DFT results

MS0 gives As_P in tetragonal Ba4GeP (space group P4/mmm) (on 1 of 4 sublattice sites) a substitution energy of -0.17 eV.